DFT results

Formula  System  Theory  Remark  Result
acetylacetone dissociation (Hacac* → acac* + H*) on Mo(111)  Hacac: acetylacetone (enol), acac: acetylacetonate  harmonic transition-state theory on RPBE//rev-vdW-DF2  -  log₁₀ of the forward rate constant k_f (s⁻¹) at 200 °C 9.6; log₁₀ of the forward rate constant k_f (s⁻¹) at 300 °C 10.3; log₁₀ of the forward rate constant k_f (s⁻¹) at 400 °C 10.8; log10 of the backward rate constant in site⁻¹ s⁻¹ at 300 °C and unit coverages -0.2; log10 of the reaction probability per incident gas molecule at 300 °C -2.2
the reaction cyclo[CCCHCHCH]* → CCHCHCHC* on Si-terminated Mo3Si(110)  -  harmonic transition-state theory on r2SCAN+rVV10//rev-vdW-DF2  the same calculation in rev-vdW-DF2 missed its lab check on barriers  log₁₀ of the forward rate constant k_f (s⁻¹) at 200 °C 1.0; log₁₀ of the forward rate constant k_f (s⁻¹) at 300 °C 3.1; log₁₀ of the forward rate constant k_f (s⁻¹) at 400 °C 4.6; log10(k_rev/s⁻¹) at 300 °C 5.6
the reaction CH3CH(CH3)NCHCHNC(CH2)CH3* → CH3CH(CH3)NCHCHNC(CH)CH3* + H* on Al/Co-terminated CoAl(110)  -  harmonic transition-state theory on optB88-vdW//rev-vdW-DF2  the same calculation in rev-vdW-DF2 missed its lab check on barriers; the program warned about an electronic state  log₁₀ of the forward rate constant k_f (s⁻¹) at 200 °C 11.3; log₁₀ of the forward rate constant k_f (s⁻¹) at 300 °C 11.7; log₁₀ of the forward rate constant k_f (s⁻¹) at 400 °C 11.9; log10 of the backward rate constant in site⁻¹ s⁻¹ at 300 °C and unit coverages 8.0; log10 of the reaction probability per incident gas molecule at 300 °C 0.0
elementary step CH3C(O)2CHC(CH2)O* + O* → CH3C(O)2CHC(CH)O* + OH* on Ru(10-11)  -  harmonic transition-state theory on RPBE//rev-vdW-DF2  close to its periodic image, so may depend on the cell's size  lg(k_f/s⁻¹) at 200 °C, site-normalised, unit coverages -5.0; lg(k_f/s⁻¹) at 300 °C, site-normalised, unit coverages -1.9; lg(k_f/s⁻¹) at 400 °C, site-normalised, unit coverages 0.3; log10 of the backward rate constant in site⁻¹ s⁻¹ at 300 °C and unit coverages 5.5
reaction Ti(HN(CH3)2)(N(CH3)2)(NH)* → Ti(N(CH3)2)(NH)* + HN(CH3)2* on N/Ti-terminated TiN(100)  -  harmonic transition-state theory on RPBE//rev-vdW-DF2  -  log₁₀ of the forward rate constant k_f (s⁻¹) at 200 °C 4.6; log₁₀ of the forward rate constant k_f (s⁻¹) at 300 °C 5.9; log₁₀ of the forward rate constant k_f (s⁻¹) at 400 °C 6.8; log10 of the backward rate constant in site⁻¹ s⁻¹ at 300 °C and unit coverages 7.9
the reaction Al(C2H5)(acac)* → Al(C2H5)* + acac* on Al-terminated θ-CuAl2(001)  acac: acetylacetonate  harmonic transition-state theory on rev-vdW-DF2  this method missed its lab check on barriers; DFT didn't follow the whole path  log₁₀ of the forward rate constant k_f (s⁻¹) at 200 °C 3.4; log₁₀ of the forward rate constant k_f (s⁻¹) at 300 °C 5.0; log₁₀ of the forward rate constant k_f (s⁻¹) at 400 °C 6.1
the reaction CHOH* → HCO* + H* on Ru/Si-terminated CsCl-type RuSi(110)  -  harmonic transition-state theory on optB88-vdW//rev-vdW-DF2  the same calculation in rev-vdW-DF2 missed its lab check on barriers  log₁₀ of the forward rate constant k_f (s⁻¹) at 200 °C 8.9; log₁₀ of the forward rate constant k_f (s⁻¹) at 300 °C 9.6; log₁₀ of the forward rate constant k_f (s⁻¹) at 400 °C 10.1; log10 of the backward rate constant in site⁻¹ s⁻¹ at 300 °C and unit coverages 7.0
reaction Ru(Cp)* → Ru(cyclo[CCHCHCHCH])* + H* on Al-terminated RuAl(100)  -  harmonic transition-state theory on rev-vdW-DF2  this method missed its lab check on barriers  log₁₀ of the forward rate constant k_f (s⁻¹) at 200 °C -9.8; log₁₀ of the forward rate constant k_f (s⁻¹) at 300 °C -5.9; log₁₀ of the forward rate constant k_f (s⁻¹) at 400 °C -3.2; log10 of the backward rate constant in site⁻¹ s⁻¹ at 300 °C and unit coverages 2.6
CH3C(CH2)N(ads) → CH3C(CH)N(ads) + H(ads) on the Ni(111) surface  -  harmonic transition-state theory on RPBE//rev-vdW-DF2  -  log₁₀ of the forward rate constant k_f (s⁻¹) at 200 °C 7.6; log₁₀ of the forward rate constant k_f (s⁻¹) at 300 °C 8.6; log₁₀ of the forward rate constant k_f (s⁻¹) at 400 °C 9.3; log10 of the backward rate constant in site⁻¹ s⁻¹ at 300 °C and unit coverages 8.4
the reaction SiH(CH3)3* → SiH(CH3)2* + CH3* on Ir(111)  -  harmonic transition-state theory on r2SCAN+rVV10//rev-vdW-DF2  the same calculation in rev-vdW-DF2 missed its lab check on barriers; it probably has a faster way to split  log₁₀ of the forward rate constant k_f (s⁻¹) at 200 °C 0.8; log₁₀ of the forward rate constant k_f (s⁻¹) at 300 °C 2.6; log₁₀ of the forward rate constant k_f (s⁻¹) at 400 °C 3.8; log10 of the backward rate constant in site⁻¹ s⁻¹ at 300 °C and unit coverages -5.5; log10 of the reaction probability per incident gas molecule at 300 °C -7.6
surface reaction cyclo[CCHCHCHCH]* → cyclo[CCCHCHCH]* + H* over the Al-terminated (110) plane of Al3Ti  -  harmonic transition-state theory on optB88-vdW//rev-vdW-DF2  the same calculation in rev-vdW-DF2 missed its lab check on barriers  log₁₀ of the forward rate constant k_f (s⁻¹) at 200 °C 3.9; log₁₀ of the forward rate constant k_f (s⁻¹) at 300 °C 5.5; log₁₀ of the forward rate constant k_f (s⁻¹) at 400 °C 6.6; log10 of the backward rate constant in site⁻¹ s⁻¹ at 300 °C and unit coverages 4.2
AlBr2* → AlBr* + Br* on Al/Sc-terminated Al3Sc(111)  -  harmonic transition-state theory on r2SCAN+rVV10//rev-vdW-DF2  the same calculation in rev-vdW-DF2 missed its lab check on barriers  log₁₀ of the forward rate constant k_f (s⁻¹) at 200 °C 11.3; log₁₀ of the forward rate constant k_f (s⁻¹) at 300 °C 11.6; log₁₀ of the forward rate constant k_f (s⁻¹) at 400 °C 11.7; log10 of the backward rate constant in site⁻¹ s⁻¹ at 300 °C and unit coverages 9.5
the reaction ZrCpCl2* → ZrCl2* + (Cp)* on Si-terminated ZrSi2(021) (axes c < a < b)  -  harmonic transition-state theory on r2SCAN+rVV10//rev-vdW-DF2  the same calculation in rev-vdW-DF2 missed its lab check on barriers; close to its periodic image, so may depend on the cell's size; the barrier may be too low, as DFT didn't follow the whole path; a much lower path may exist  log₁₀ of the forward rate constant k_f (s⁻¹) at 200 °C -9.1; log₁₀ of the forward rate constant k_f (s⁻¹) at 300 °C -5.2; log₁₀ of the forward rate constant k_f (s⁻¹) at 400 °C -2.5; log10 of the backward rate constant in site⁻¹ s⁻¹ at 300 °C and unit coverages 3.4
elementary step CH2C(O)O* + O* → CHC(O)O* + OH* on Rh(111)  -  harmonic transition-state theory on rev-vdW-DF2  this method missed its lab check on barriers  lg(k_f/s⁻¹) at 200 °C, site-normalised, unit coverages -3.4; lg(k_f/s⁻¹) at 300 °C, site-normalised, unit coverages -0.5; lg(k_f/s⁻¹) at 400 °C, site-normalised, unit coverages 1.6; log10 of the backward rate constant in site⁻¹ s⁻¹ at 300 °C and unit coverages 3.0
SiCl2* → SiCl* + Cl* on the Si-terminated C54-TiSi2(111) surface  -  harmonic transition-state theory on RPBE//rev-vdW-DF2  the saddle has no imaginary mode on a rigid slab; the surface itself rearranges  log₁₀ of the forward rate constant k_f (s⁻¹) at 200 °C 4.3; log₁₀ of the forward rate constant k_f (s⁻¹) at 300 °C 5.7; log₁₀ of the forward rate constant k_f (s⁻¹) at 400 °C 6.6; log10 of the backward rate constant in site⁻¹ s⁻¹ at 300 °C and unit coverages 7.8; log10 of the reaction probability per incident gas molecule at 300 °C -0.7
Ta(NH)Cl4* → TaNCl4* + H* on the N-terminated ε-TaN(10-11) surface  -  harmonic transition-state theory on RPBE//rev-vdW-DF2  a bond is so stretched that an adsorbate may be little more than its pieces; the barrier may be far too high, as the path may not begin at the reactant's lowest pose  log₁₀ of the forward rate constant k_f (s⁻¹) at 200 °C -7.0; log₁₀ of the forward rate constant k_f (s⁻¹) at 300 °C -3.6; log₁₀ of the forward rate constant k_f (s⁻¹) at 400 °C -1.2
the reaction cod* → cyclo[CH2CH2CHCHCH2CHCHCH]* + H* on Cu(111)  cod: 1,5-cyclooctadiene  harmonic transition-state theory on rev-vdW-DF2  this method missed its lab check on barriers  log₁₀ of the forward rate constant k_f (s⁻¹) at 200 °C 3.4; log₁₀ of the forward rate constant k_f (s⁻¹) at 300 °C 5.0; log₁₀ of the forward rate constant k_f (s⁻¹) at 400 °C 6.1; log10 of the backward rate constant in site⁻¹ s⁻¹ at 300 °C and unit coverages 8.3; log10 of the reaction probability per incident gas molecule at 300 °C -5.5
Al(N(CH3)2)(Me-amd)* → Al(N(CH3)2)* + Me-amd* on the Al/Ir-terminated IrAl(110) surface  Me-amd: N,N'-dimethylacetamidinate  harmonic transition-state theory on optB88-vdW//rev-vdW-DF2  the same calculation in rev-vdW-DF2 missed its lab check on barriers; DFT didn't follow the whole path  log₁₀ of the forward rate constant k_f (s⁻¹) at 200 °C 1.8; log₁₀ of the forward rate constant k_f (s⁻¹) at 300 °C 3.5; log₁₀ of the forward rate constant k_f (s⁻¹) at 400 °C 4.8; log10 of the backward rate constant in site⁻¹ s⁻¹ at 300 °C and unit coverages 9.8
CH3NHCHCH* → CH3NCHCH* + H* on Co/Si-terminated CoSi(100)  -  harmonic transition-state theory on RPBE//rev-vdW-DF2  -  log₁₀ of the forward rate constant k_f (s⁻¹) at 200 °C 4.0; log₁₀ of the forward rate constant k_f (s⁻¹) at 300 °C 5.5; log₁₀ of the forward rate constant k_f (s⁻¹) at 400 °C 6.6; log10 of the backward rate constant in site⁻¹ s⁻¹ at 300 °C and unit coverages 6.5
the reaction Ta(CH3)3Cl2* + SiH3* → Ta(CH3)3Cl* + SiH3Cl* on Si-terminated TaSi2(10-12)  -  harmonic transition-state theory on optB88-vdW//rev-vdW-DF2  the same calculation in rev-vdW-DF2 missed its lab check on barriers; further bonds break past the saddle  lg(k_f/s⁻¹) at 200 °C, site-normalised, unit coverages -1.0; lg(k_f/s⁻¹) at 300 °C, site-normalised, unit coverages 1.6; lg(k_f/s⁻¹) at 400 °C, site-normalised, unit coverages 3.4; log10 of the backward rate constant in site⁻¹ s⁻¹ at 300 °C and unit coverages 3.3
CH3C(O)2CHC(CH3)O* → CH3C(CH)O* + CH3C(O)O* on Co(0001)  -  harmonic transition-state theory on r2SCAN+rVV10//rev-vdW-DF2  the same calculation in rev-vdW-DF2 missed its lab check on barriers  log₁₀ of the forward rate constant k_f (s⁻¹) at 200 °C 7.4; log₁₀ of the forward rate constant k_f (s⁻¹) at 300 °C 8.5; log₁₀ of the forward rate constant k_f (s⁻¹) at 400 °C 9.2; log10 of the backward rate constant in site⁻¹ s⁻¹ at 300 °C and unit coverages 4.0
CH2CH(ads) → CH2C(ads) + H(ads) on the W(110) surface  -  harmonic transition-state theory on r2SCAN+rVV10//rev-vdW-DF2  the same calculation in rev-vdW-DF2 missed its lab check on barriers  log₁₀ of the forward rate constant k_f (s⁻¹) at 200 °C 5.9; log₁₀ of the forward rate constant k_f (s⁻¹) at 300 °C 7.2; log₁₀ of the forward rate constant k_f (s⁻¹) at 400 °C 8.2; log10 of the backward rate constant in site⁻¹ s⁻¹ at 300 °C and unit coverages 3.6
the reaction SiN(CH3)2* + H* → HN(CH3)2* + Si* on Ni/Si-terminated NiSi(111)  -  harmonic transition-state theory on rev-vdW-DF2  this method missed its lab check on barriers; the saddle is only one stage's, and another may be higher; a much lower path may exist; DFT didn't follow the whole path  lg(k_f/s⁻¹) at 200 °C, site-normalised, unit coverages -4.8; lg(k_f/s⁻¹) at 300 °C, site-normalised, unit coverages -1.5; lg(k_f/s⁻¹) at 400 °C, site-normalised, unit coverages 0.8; log10 of the backward rate constant in site⁻¹ s⁻¹ at 300 °C and unit coverages -1.2
MoO(NH2)Cl3* + H* → MoO(NH2)Cl2* + HCl* on the Mo/N-terminated β-Mo2N(001) surface  -  harmonic transition-state theory on RPBE//rev-vdW-DF2  close to its periodic image, so may depend on the cell's size; probably too high; only an estimate, as no saddle converged  lg(k_f/s⁻¹) at 200 °C, site-normalised, unit coverages -1.4; lg(k_f/s⁻¹) at 300 °C, site-normalised, unit coverages 1.4; lg(k_f/s⁻¹) at 400 °C, site-normalised, unit coverages 3.4; log10 of the backward rate constant in site⁻¹ s⁻¹ at 300 °C and unit coverages 10.7
reaction MoF* + H* → Mo* + HF* on Si-terminated hexagonal MoSi2(10-11)  -  harmonic transition-state theory on r2SCAN+rVV10//rev-vdW-DF2  the same calculation in rev-vdW-DF2 missed its lab check on barriers; the saddle is only one stage's, and another may be higher; DFT didn't follow the whole path  lg(k_f/s⁻¹) at 200 °C, site-normalised, unit coverages -13.0; lg(k_f/s⁻¹) at 300 °C, site-normalised, unit coverages -8.1; lg(k_f/s⁻¹) at 400 °C, site-normalised, unit coverages -4.7; log10 of the backward rate constant in site⁻¹ s⁻¹ at 300 °C and unit coverages 12.3
the reaction Al(CH3CH(CH2)CH3)(CH2CHCH2)* → Al(CH2CHCH2)* + CH3CH(CH2)CH3* on Al/Rh-terminated RhAl(110)  -  harmonic transition-state theory on optB88-vdW//rev-vdW-DF2  the same calculation in rev-vdW-DF2 missed its lab check on barriers  log₁₀ of the forward rate constant k_f (s⁻¹) at 200 °C 4.4; log₁₀ of the forward rate constant k_f (s⁻¹) at 300 °C 5.9; log₁₀ of the forward rate constant k_f (s⁻¹) at 400 °C 6.9; log10 of the backward rate constant in site⁻¹ s⁻¹ at 300 °C and unit coverages 9.5
NiCl2* → NiCl* + Cl* on Al/Ni-terminated NiAl(110)  -  harmonic transition-state theory on RPBE//rev-vdW-DF2  -  log₁₀ of the forward rate constant k_f (s⁻¹) at 200 °C 8.3; log₁₀ of the forward rate constant k_f (s⁻¹) at 300 °C 9.0; log₁₀ of the forward rate constant k_f (s⁻¹) at 400 °C 9.5; log10 of the backward rate constant in site⁻¹ s⁻¹ at 300 °C and unit coverages 11.2; log10 of the reaction probability per incident gas molecule at 300 °C 0.0
fragmentation of surface-bound SiI3N(C(CH3)(NCH3))(CH3) into SiI3 and N,N'-dimethylacetamidinate (Me-amd) adsorbates on IrSi(011) with silicon termination (lattice constants b < a < c)  Me-amd: N,N'-dimethylacetamidinate  harmonic transition-state theory on RPBE//rev-vdW-DF2  a lower, chelated state may have been missed; the path may rise further; a lower path, on which other bonds change too, may exist; only an estimate, as no saddle converged; further bonds break past the saddle; the reactant is unbound in this method, so this means little  log₁₀ of the forward rate constant k_f (s⁻¹) at 200 °C 3.2; log₁₀ of the forward rate constant k_f (s⁻¹) at 300 °C 4.8; log₁₀ of the forward rate constant k_f (s⁻¹) at 400 °C 6.0